Simulation summary

r2SCAN+rVV10 run on Au4Ag2Pt3 (C2/m, monoclinic), (201) surface finished: surface energy per unit area = 1.48 J m⁻²
r2SCAN+rVV10 run on WBSe3 (P-3m1, trigonal), (0001) surface finished: surface energy per unit area = 0.20 J m⁻²
r²SCAN run on Cu2NaCs3Te2S (Cmcm, orthorhombic), (130) surface finished: surface energy per unit area = 0.16 J m⁻²
r2SCAN+rVV10 run on SnPbP4N8 (R3m, rhombohedral), (01-12) surface (remark: may be polar) finished: surface energy per unit area = 1.48 J m⁻²
r²SCAN run on NiNbB (Cmcm, orthorhombic), (170) surface, no spin finished: surface energy per unit area = 3.08 J m⁻²
r²SCAN run on RhNb3 (P4/mmm, tetragonal), (221) surface finished: surface energy per unit area = 2.24 J m⁻²
GGA-PBEsol run on NbAlTe2 (P-3m1, trigonal), (10-11) surface finished: surface energy per unit area = 0.10 J m⁻²
r²SCAN run on CuIr4MnBa4 (P2/m, monoclinic), (001) surface finished: surface energy per unit area = 0.23 J m⁻²
r²SCAN run on FeMoTi2 (Fm-3m, cubic), (111) surface finished: surface energy per unit area = 2.41 J m⁻²
r²SCAN run on Al3MnSc2 (R-3m, rhombohedral), (12-32) surface finished: surface energy per unit area = 1.67 J m⁻²
r²SCAN run on Zn17YCa (R3m, rhombohedral), (01-12) surface finished: surface energy per unit area = 1.20 J m⁻²
r²SCAN run on La3GeSe2 (Immm, orthorhombic), (001) surface finished: surface energy per unit area = 0.76 J m⁻²
r²SCAN run on Sn5Pt3Ge (I-4m2, tetragonal), (101) surface finished: surface energy per unit area = 0.65 J m⁻²
r²SCAN run on Ir2RuTi2Ge2 (I-42d, tetragonal), (112) surface (remark: may be polar) finished: surface energy per unit area = 2.16 J m⁻²
r²SCAN run on Hf2LiN3 (Immm, orthorhombic), (130) surface finished: surface energy per unit area = 1.39 J m⁻²
r2SCAN+rVV10 run on phe-BeP2N4, (3-1-21) surface finished: surface energy per unit area = 2.60 J m⁻²
r²SCAN run on SnPd2Ba (P6_3/mmc, hexagonal), (10-13) surface finished: surface energy per unit area = 0.82 J m⁻²
r2SCAN+rVV10 run on Nb9Ni2S6 (P-62m, hexagonal), (10-10) surface, no spin finished: surface energy per unit area = 1.36 J m⁻²
r²SCAN run on SnPd (P6_3/mmc, hexagonal), (11-20) surface finished: surface energy per unit area = 1.09 J m⁻²
r²SCAN run on AlZr3Ge2Si3 (Cmcm, orthorhombic), (001) surface finished: surface energy per unit area = 1.49 J m⁻²
r²SCAN run on Mo7TaN12 (Cm, monoclinic), (011) surface finished: surface energy per unit area = 2.04 J m⁻²
r2SCAN+rVV10 run on In4Cd2Li3NaS10 (P2_1, monoclinic), (102) surface (remark: may be polar) finished: surface energy per unit area = 0.54 J m⁻²
r2SCAN+rVV10 run on CrNaAs (P4/nmm, tetragonal), (001) surface finished: surface energy per unit area = 0.39 J m⁻²
GGA-PBEsol run on GaLa2Se (Cmcm, orthorhombic), (010) surface finished: surface energy per unit area = 0.59 J m⁻²
r2SCAN+rVV10 run on Bi4TiBa4 (P-43n, cubic), (210) surface (remark: may be polar) finished: surface energy per unit area = 0.67 J m⁻²
r²SCAN run on Li3LaN2 (Ia-3), (111) surface finished: surface energy per unit area = 0.76 J m⁻²
r²SCAN run on Al3VZr2 (P4/mmm, tetragonal), (103) surface finished: surface energy per unit area = 1.63 J m⁻²
r2SCAN+rVV10 run on LiSrAs (Pnma), (100) surface finished: surface energy per unit area = 0.90 J m⁻²
r2SCAN+U+rVV10 run on TcCuO4 (Cmcm, orthorhombic), (011) surface finished: surface energy per unit area = 0.41 J m⁻²
r²SCAN run on TiNbCoNiSi2 (Pmc21), (130) surface, no spin finished: surface energy per unit area = 2.66 J m⁻²
r²SCAN run on Ga2IrZr (Cmcm, orthorhombic), (111) surface finished: surface energy per unit area = 1.77 J m⁻²
r2SCAN+rVV10 run on HgTh2Te (Fm-3m, cubic), (331) surface (remark: perhaps lowered by a distortion) finished: surface energy per unit area = 0.98 J m⁻²